Computed values

Pt2AsN3 (P21) by PBEsol (remark: doubtful: the cell and its end members may not have kept one structure) -> energy of mixing ΔE_mix (reference states: PtN2 and PtAs2, both in space group Pa-3) 329.8 meV per atom